Computed values

We ran r2SCAN meta-GGA on Mg3Sc2Ge (space group Pm, no. 6) (lattice parameters set to Sc2Pb3Ge values) and found that its density of states within about 0.2 eV of the Fermi level is 0.520 states/eV per atom.

When Cd6Se5Te (space group P-3m1, no. 164) is calculated with DFT (PBEsol), the density of states within about 0.4 eV of the Fermi level is 0.242 states/eV per atom.

When GaIn3P3As (space group Pm) is calculated with r2SCAN meta-GGA, the formation energy is -0.38 eV per atom.

When IrMo2O6 (space group P-3m1, no. 164) (under 10 GPa) is calculated with SCAN (remark: not the ground state), the density of states within about 0.2 eV of the Fermi level is 0.188 states/eV per atom, the spin polarisation near the Fermi level is -21.97 % and the largest spin moment on one atom is 1.756 μB.

When AlInPSb (space group P-4m2, no. 115) is calculated with r2SCAN meta-GGA, the formation energy is -0.32 eV per atom.

We ran PET-OMat-S+D3(BJ) (machine-learned potential) on Cd2MgSSe2 (space group Cm, no. 8) and found that its lowest optical phonon at the zone centre (negative if imaginary) is 42.77 cm⁻¹.

We ran DFT (PBEsol) on GaScAl2N4 (space group I-4m2) and found that its formation energy is -1.17 eV per atom.

We ran LAK on Nb3WSe8 (space group P-6m2, no. 187) (remark: doubtful: it includes the strain energy of another functional's geometry) and found that its formation energy is -0.78 eV per atom.

When AlGaZn2La (space group Imm2, no. 44) (biaxially strained by +1% in the (001) plane) is calculated with rev-vdW-DF2, the density of states within about 0.2 eV of the Fermi level is 0.306 states/eV per atom.

When Nb5Se4 (space group I4/m, no. 87) is calculated with r2SCAN meta-GGA, the volume is 18.9 Å³ per atom.

We ran SevenNet-l3i5 (machine-learned potential) on ZnNi4U (space group F-43m, no. 216) (biaxially strained by +1.6% in the (001) plane) and found that its volume is 13.6 Å³ per atom.

We ran HSE06+D3(BJ) on C4H12Br6O4Ta2 (space group P-1, no. 2) (under 1 GPa) and found that its calculated smallest direct gap is 3.660 eV.

When CrPbF4 (space group C2/m, no. 12) is calculated with DD-r²SCANH, the net magnetic moment is 0.67 μB per atom.

When IrCu2Mn3Si6 (space group C2/m, no. 12) is calculated with SevenNet-0 (machine-learned potential), the shear modulus (Hill average) is 34.94 GPa, the Young's modulus (Hill average) is 98.43 GPa, the Poisson's ratio (Hill average) is 0.409, the longitudinal speed of sound in a polycrystal is 5.479 km/s, the transverse speed of sound in a polycrystal is 2.153 km/s and the elastic Debye temperature is 317.5 K.

When Bi4Ti4Cd3Mg (space group Amm2, no. 38) is calculated with DFT (PBEsol) (remark: doubtful), the density of states within about 0.4 eV of the Fermi level is 0.650 states/eV per atom.

We ran MS0 on PoSe3 (space group Im-3m, no. 229) (biaxially strained by +2.25% in the (001) plane) (remark: doubtful: the k-mesh, or the interpolation on it, may be too coarse) and found that its density of states within about 0.2 eV of the Fermi level is 0.592 states/eV per atom and its mean Fermi velocity is 12.16 10⁵ m/s.

When Ni9Rh2Cr (space group P4/mmm, no. 123) is calculated with MACE-MPA-0 (machine-learned potential), the volume is 11.7 Å³ per atom.

We ran r²SCAN+D4 on Zn3Au5 (space group P4/mmm, no. 123) (biaxially strained by +0.5% in the (001) plane) and found that its volume is 16.0 Å³ per atom.

When ScB3N4 (space group Amm2, no. 38) (Imm2 ordering) is calculated with B3PW91 (remark: doubtful: a label or description may not fit the structure that was computed), the calculated band gap is 2.07 eV.

When Co2PdNi9 (space group P4/mmm) is calculated with r2SCAN meta-GGA, the net magnetic moment is 0.89 μB per atom.

When ordered Ba0.25Ca0.75O (space group Pm-3m, no. 221) is calculated with SevenNet-l3i5 (machine-learned potential), the bulk modulus is 92 GPa.

We ran PBEsol+SOC on LuNb2Al4 (space group I4/mmm) and found that its density of states within about 0.2 eV of the Fermi level is 0.499 states/eV per atom.

We ran DFT (PBEsol) on InFe2Si (space group P4/mmm, no. 123) (FM) and found that its formation energy is -0.15 eV per atom.

We ran SCAN on Ir2RuTi (space group P4/mmm, no. 123) and found that its volume is 13.8 Å³ per atom.

When AgNCO (space group R3m, no. 160) is calculated with mBJ, the hole mass (harmonic mean over directions) is 1.880 m_e.

When InAu3Ag (space group C2/c, no. 15) is calculated with r2SCAN meta-GGA, the volume is 18.2 Å³ per atom.

When Pd4Hf3Si4 (space group Immm, no. 71) is calculated with rVV10 (remark: doubtful: the average over energy may be far from the value at the Fermi level itself, and can even change the other way), the density of states within about 0.4 eV of the Fermi level is 0.342 states/eV per atom.

When C10H24Cu2N4O8 (space group P-1, no. 2) (under 4 GPa) is calculated with r²SCAN+D3(BJ)+SOC (remark: not the ground state), the largest spin moment on one atom is 0.609 μB and the largest orbital moment on one atom, in size is 0.043 μB.

We ran r2SCAN meta-GGA on Zn4Cd3SSe6 (space group Cm, no. 8) (+1.5% [010] uniaxial strain) and found that its hole mass (harmonic mean over directions) is 0.317 m_e, its energy relative to the unstrained cell is 1.001 meV/atom and its uniaxial stress, positive in tension is 0.936 GPa.

When Al4Ga4Sb5As3 (space group P3m1, no. 156) (biaxially strained by -1.5% in the (11-20) plane) is calculated with PET-MAD-S 1.6+D3(BJ) (machine-learned potential), the energy relative to the unstrained cell is 4.586 meV/atom and the mean in-plane stress, positive in tension is -1.880 GPa.

When PdPtMn6 (space group Fm-3m, no. 225) is calculated with v2-sregTM, the density of states within about 0.2 eV of the Fermi level is 1.087 states/eV per atom, the spin polarisation near the Fermi level is 12.22 % and the largest spin moment on one atom is 0.844 μB.

When C5H5Cl3Ti (space group P2_1/m, no. 11) (under 1.5 GPa) is calculated with DFT-LDA (remark: doubtful), the hole mass (harmonic mean over directions) is 3.691 m_e.